{"compound": "gaseous Se(NH2)2", "system": "name: diamidoselenium", "method": "ωB97M-V//ωB97X-D3(BJ)", "energy change on structural relaxation of the cation after vertical ionization [eV]": -0.82}
{"compound": "gaseous Nb(NtBu)F3", "system": "name: (tert-butylimido)trifluoroniobium", "method": "ωB97M-V//ωB97X-D3(BJ)", "energy change on structural relaxation of the cation after vertical ionization [eV]": -0.60}
{"compound": "gaseous Sn(allyl)Cl3", "system": "name: (allyl)trichlorotin", "method": "ωB97M-V//ωB97X-D3(BJ)", "positive-ion energy change on relaxing from the neutral's geometry (ion undergoes rearrangement) [eV]": -0.62, "energy change of the anion on relaxation from the neutral geometry (anion consists of weakly bound fragments) [eV]": -1.52}
{"compound": "gaseous Sn(iPr)", "system": "name: isopropyltin", "method": "ωB97M-V//ωB97X-D3(BJ)", "energy change on structural relaxation of the cation after vertical ionization [eV]": -0.07, "ΔE_relax (anion, neutral geometry → anion geometry) [eV]": -0.09}
{"compound": "gaseous MoOBr2", "system": "name: dibromooxomolybdenum", "method": "ωB97M-V//ωB97X-D3(BJ)", "energy change on structural relaxation of the cation after vertical ionization [eV]": -0.29, "ΔE_relax (anion, neutral geometry → anion geometry) [eV]": -0.11}
{"compound": "gaseous FeS", "system": "name: iron monosulfide", "method": "ωB97M-V//ωB97X-D3(BJ)", "remark": "a ground state's spin is unsure", "energy change on structural relaxation of the cation after vertical ionization [eV]": 0.00, "ΔE_relax (anion, neutral geometry → anion geometry) [eV]": -0.13}
{"compound": "gaseous SbF3", "system": "name: antimony trifluoride", "method": "ωB97M-V//ωB97X-D3(BJ)", "energy change on structural relaxation of the cation after vertical ionization [eV]": -0.33}
{"compound": "gaseous Si(NH2)(NMe2)2", "system": "name: amidobis(dimethylamido)silicon", "method": "ωB97M-V//ωB97X-D3(BJ)", "energy change on structural relaxation of the cation after vertical ionization [eV]": -1.37, "ΔE_relax (anion, neutral geometry → anion geometry) [eV]": -0.86}
{"compound": "gaseous GeMe3(OCH2CF3)", "system": "name: trimethyl(2,2,2-trifluoroethoxy)germane", "method": "ωB97M-V//ωB97X-D3(BJ)", "energy change on structural relaxation of the cation after vertical ionization [eV]": -0.55}
{"compound": "gaseous ZnHEt", "system": "name: ethylhydridozinc", "method": "ωB97M-V//ωB97X-D3(BJ)", "energy change on structural relaxation of the cation after vertical ionization [eV]": -0.55}
{"compound": "gaseous MoCl5(OH)", "system": "name: pentachloro(hydroxo)molybdenum", "method": "ωB97M-V//ωB97X-D3(BJ)", "positive-ion energy change on relaxing from the neutral's geometry (ion undergoes rearrangement) [eV]": -2.10, "ΔE_relax (anion, neutral geometry → anion geometry) [eV]": -0.29}
{"compound": "gaseous HfF", "system": "name: hafnium monofluoride", "method": "ωB97M-V//ωB97X-D3(BJ)", "remark": "spin-contaminated", "energy change on structural relaxation of the cation after vertical ionization [eV]": -0.10}
{"compound": "gaseous Ga(hfac)", "system": "name: (hexafluoroacetylacetonato)gallium", "method": "ωB97M-V//ωB97X-D3(BJ)", "energy change on structural relaxation of the cation after vertical ionization [eV]": -0.81, "ΔE_relax (anion, neutral geometry → anion geometry) [eV]": -0.51}
{"compound": "gaseous La(OMe)", "system": "name: methoxolanthanum", "method": "ωB97M-V//ωB97X-D3(BJ)", "remark": "not a one-electron transition, so may not be a spectrum's first strong band", "energy change on structural relaxation of the cation after vertical ionization [eV]": -0.03}
{"compound": "gaseous ZnCl(OCH2CF3)", "system": "name: chloro(2,2,2-trifluoroethoxo)zinc", "method": "ωB97M-V//ωB97X-D3(BJ)", "energy change on structural relaxation of the cation after vertical ionization [eV]": -0.39}
{"compound": "gaseous Si(nPr)F2", "system": "name: difluoro(propyl)silicon", "method": "ωB97M-V//ωB97X-D3(BJ)", "energy change on structural relaxation of the cation after vertical ionization [eV]": -1.40, "ΔE_relax (anion, neutral geometry → anion geometry) [eV]": -0.72}